DFT results

La$_{3}$Ge$_{6}$N$_{11}$ (P4bm, #100) by r2SCAN meta-GGA -> maximum phonon frequency 1008 cm^-1, maximum ω$_{LO}$(Γ) 1008 cm^-1, mean phonon frequency 396 cm^-1, Debye temperature θ$_{D}$ from the average phonon frequency 759 K, largest phonon DOS gap 103 cm^-1, phonon zero-point energy E$_{ZP}$ 73.6 meV/atom
Sr2Zn2O2TeS (P3m1) by r2SCAN meta-GGA -> maximum phonon frequency 601 cm^-1, maximum ω$_{LO}$(Γ) 601 cm^-1, mean phonon frequency 204 cm^-1, Debye temperature θ$_{D}$ from the average phonon frequency 392 K, largest phonon DOS gap 126 cm^-1, phonon zero-point energy E$_{ZP}$ 38.0 meV/atom
SiS2 (Pna21) by r2SCAN meta-GGA -> maximum phonon frequency 595 cm^-1, maximum ω$_{LO}$(Γ) 595 cm^-1, mean phonon frequency 302 cm^-1, Debye temperature θ$_{D}$ from the average phonon frequency 580 K, largest phonon DOS gap 45 cm^-1, phonon zero-point energy E$_{ZP}$ 56.2 meV/atom
Sc$_{11}$Ge$_{10}$ (I4/mmm, #139) by r2SCAN meta-GGA -> maximum phonon frequency 334 cm^-1, mean phonon frequency 175 cm^-1, Debye temperature θ$_{D}$ from the average phonon frequency 335 K, largest phonon DOS gap 16 cm^-1, phonon zero-point energy E$_{ZP}$ 32.5 meV/atom, heat capacity per unit mass at constant volume and 298 K 0.402 kJ/(kg K)
Sb8Se3S9 (P-1) by r²SCAN+rVV10 -> maximum phonon frequency 336 cm^-1, maximum ω$_{LO}$(Γ) 336 cm^-1, mean phonon frequency 155 cm^-1, Debye temperature θ$_{D}$ from the average phonon frequency 298 K, largest phonon DOS gap 0 cm^-1, phonon zero-point energy E$_{ZP}$ 28.8 meV/atom
CsPt(SO4)2 (P-1) by r2SCAN meta-GGA -> maximum phonon frequency 1323 cm^-1, maximum ω$_{LO}$(Γ) 1323 cm^-1
CoRb$_{3}$O$_{2}$ (Pnma, #62) by r2SCAN meta-GGA -> maximum phonon frequency 754 cm^-1, maximum ω$_{LO}$(Γ) 754 cm^-1, mean phonon frequency 177 cm^-1, Debye temperature θ$_{D}$ from the average phonon frequency 339 K, largest phonon DOS gap 373 cm^-1, phonon zero-point energy E$_{ZP}$ 32.9 meV/atom
BiMgSrF (P4/nmm, #129) by r²SCAN+rVV10 -> maximum phonon frequency 319 cm^-1, maximum ω$_{LO}$(Γ) 319 cm^-1, mean phonon frequency 157 cm^-1, Debye temperature θ$_{D}$ from the average phonon frequency 301 K, largest phonon DOS gap 9 cm^-1, phonon zero-point energy E$_{ZP}$ 29.1 meV/atom